Simulation summary

Calculations on BaSn$_{3}$ (P6$_{3}$/mmc) with r2SCAN+rVV10 yield a crystal elongation from the Wulff construction of 1, a Wulff shape flatness of 1.22, a percentage area of the main crystallographic form in the equilibrium habit of 47 %, a Wulff-shape surface energy Σγ_hkl A$_{hkl}$/ΣA_hkl of 0.522 J/m^2, an E$_{form}$ (5 nm NP) of -0.411 eV per atom and a sphericity of the Wulff shape of 0.95. With r2SCAN meta-GGA, we obtain for a (010)-oriented surface of Sc$_{5}$In (Cmmm) an E$_{ad}$ (intact NH$_{3}$, r2SCAN) of -1.02 eV.